## cluster of 6 Ti atoms on a 1L h-BN sheet, not reacted with the substrate
GGA-PBEsol results
remark: the same calculation in r2SCAN+rVV10 missed its lab check
energy of the heaped or upright form less the flat-lying form: -0.78 eV

## supported cluster of 4 rhodium atoms on bare β-Mo2N(001), not reacted with the substrate
GGA-PBEsol results
remark: the same calculation in r2SCAN+rVV10 missed its lab check
energy of the heaped or upright form less the flat-lying form: 1.08 eV

## a 2-atom Ni cluster on bare MgO(100), unreacted with the surface
r2SCAN+rVV10 results
remark: this method missed its lab check
energy of the heaped or upright form less the flat-lying form: 0.50 eV

## Mo_3 on α-cristobalite SiO2(101) with 4.9 F/nm², not reacted with the substrate
rev-vdW-DF2 results
remark: the same calculation in r2SCAN+rVV10 missed its lab check; rests on an intact structure that is metastable against reacting with the surface; the program warned about an electronic state; the flat form isn't level
energy of the heaped or upright form less the flat-lying form: 0.79 eV

## Rh_5/TiO2(110) (rutile, clean surface), not reacted with the substrate
rev-vdW-DF2 results
remark: the same calculation in r2SCAN+rVV10 missed its lab check; depends on the slab's thickness
energy of the heaped or upright form less the flat-lying form: -1.12 eV

## In_5/ML-WSe2 (ML = monolayer), not reacted with the substrate
GGA-PBEsol results
remark: the same calculation in r2SCAN+rVV10 missed its lab check; a larger cell may hold a lower, longer shape
energy of the heaped or upright form less the flat-lying form: -0.09 eV

## 6-atom Co cluster on the Mo(110) surface, not reacted with the substrate
r2SCAN+rVV10 results
remark: this method missed its lab check; its magnetic state differs between methods
energy of the heaped or upright form less the flat-lying form: 1.04 eV

## 2-atom Ir cluster on the Ag(111) surface, not reacted with the substrate
r2SCAN+rVV10 results
remark: this method missed its lab check
energy of the heaped or upright form less the flat-lying form: 1.65 eV

## cluster of 2 Mn atoms on graphene, not reacted with the substrate
GGA-PBEsol results
remark: the same calculation in r2SCAN+rVV10 missed its lab check
energy of the heaped or upright form less the flat-lying form: -0.70 eV

## Ni_4/AlN(10-10) (clean surface), not reacted with the substrate
GGA-PBEsol results
remark: the same calculation in r2SCAN+rVV10 missed its lab check; the flat form isn't level
energy of the heaped or upright form less the flat-lying form: -0.05 eV

## a 3-atom Au cluster on Ir(111), unreacted with the surface
r2SCAN+rVV10 results
remark: this method missed its lab check
energy of the heaped or upright form less the flat-lying form: 0.72 eV

## Cu_2/InP(110) (clean surface), not reacted with the substrate
HSE06+D3(BJ)//r2SCAN+rVV10 results
remark: the same calculation in r2SCAN+rVV10 missed its lab check; rests on an intact structure that is metastable against reacting with the surface
energy of the heaped or upright form less the flat-lying form: 0.88 eV

## Co_5/ML-WS2 (ML = monolayer), not reacted with the substrate
r2SCAN+rVV10 results
remark: this method missed its lab check; the flat form isn't level
energy of the heaped or upright form less the flat-lying form: -0.63 eV

## a 5-atom Sb cluster on TiN(111), with a full layer of NH in the places of the next N, unreacted with the surface
RPBE results
remark: the same calculation in r2SCAN+rVV10 missed its lab check; an idealized termination
energy of the heaped or upright form less the flat-lying form: -0.13 eV

## 3-atom Mg cluster on the Cu(111) surface, not reacted with the substrate
GGA-PBEsol results
remark: the same calculation in r2SCAN+rVV10 missed its lab check; the program warned about an electronic state
energy of the heaped or upright form less the flat-lying form: 2.91 eV

## W_4/ML-MoSe2 (ML = monolayer), not reacted with the substrate
r2SCAN+rVV10 in VASP results
remark: this method missed its lab check; rests on an intact structure that is metastable against reacting with the surface
energy of the heaped or upright form less the flat-lying form: -0.98 eV

## a 5-atom Nb cluster on Ru(0001), unreacted with the surface
r2SCAN+rVV10 results
remark: this method missed its lab check
energy of the heaped or upright form less the flat-lying form: 1.70 eV

## Ni_2/ML-MoS2 (ML = monolayer), not reacted with the substrate
rev-vdW-DF2 results
remark: the same calculation in r2SCAN+rVV10 missed its lab check
energy of the heaped or upright form less the flat-lying form: 1.96 eV

## a 3-atom Ir cluster on bare ZrN(100), unreacted with the surface
GGA-PBEsol results
remark: the same calculation in r2SCAN+rVV10 missed its lab check
energy of the heaped or upright form less the flat-lying form: -0.07 eV

## Mo_3 on clean α-MoO3(010), not reacted with the substrate
GGA-PBEsol results
remark: the same calculation in r2SCAN+rVV10 missed its lab check; an atom lies within the surface
energy of the heaped or upright form less the flat-lying form: -0.32 eV

## clean W-terminated WC(0001) surface with an adsorbed Co_5 cluster, not reacted with the substrate
RPBE results
remark: the same calculation in r2SCAN+rVV10 missed its lab check
energy of the heaped or upright form less the flat-lying form: 1.33 eV

## a 6-atom Ni cluster on bare β-Si3N4(0001), unreacted with the surface
rev-vdW-DF2 results
remark: the same calculation in r2SCAN+rVV10 missed its lab check; the surface is metastable, as it has a lower form
energy of the heaped or upright form less the flat-lying form: 0.59 eV

## W4 cluster on W(110), not reacted with the substrate
r2SCAN+rVV10 results
remark: this method missed its lab check
energy of the heaped or upright form less the flat-lying form: 2.75 eV

## Al5 cluster on Al(111), not reacted with the substrate
r2SCAN+rVV10 results
remark: this method missed its lab check
energy of the heaped or upright form less the flat-lying form: 0.48 eV